DFT results

| Crystal | Space group | System | Method | Remark | Result |
|---|---|---|---|---|---|
| tetragonal (P42/nmc) HfO2 doped with 12.5 at.% Ti (cation basis) | - | clamped to the polar phase's (001) plane at +2% biaxial strain, in its own lowest orientation, one quasi-random Hf28Ti4O64 cell | r2SCAN+rVV10 | the tetragonal cell is distorted, and is tetragonal only on average | effective coordination number of Ti 4.7; mean bond length of Ti 1.909 Å; effective coordination number of Hf 6.3; mean bond length of Hf 2.118 Å; effective coordination number of O 3.0; mean bond length of O 2.088 Å |
| Rh2Si(1 0 0) slab | Pnma, No. 62 | outer planes as cut: Rh/Si/Si/Rh at depths of 0.0/0.3/0.7/1.0 Å, axes: 5.5 × 3.9 × 7.4 Å | optB88-vdW//rev-vdW-DF2 | not checked against measurements | surface energy (at mid-range chemical potentials) 1.95 J/m2 |
| P-4m2 phase of Si3Ge with boron substituted for 3.12% of its germanium atoms (3.8×10²⁰ dopants per cm³) | - | ordered alloy, periodic array of neutral dopants, at the undoped r2SCAN lattice, no spin-orbit coupling | TASK on r2SCAN geometries | not checked against measurements | Fermi level below the valence band edge (undoped host with as many holes in rigid bands) 0.209 eV; density of states at the Fermi level (undoped host with as many holes in rigid bands) 3e+21 per eV per cm³ |
| tetragonal BTO | P4mm, No. 99 | Fe(Ba) defect, with the pure elements as reservoirs | rev-vdW-DF2 with HSE06 band edges | the perfect host is probably unstable at 0 K; not checked against measurements | formation energy with Fermi level in mid gap 5.16 eV; most stable charge with Fermi level in mid gap 1 e |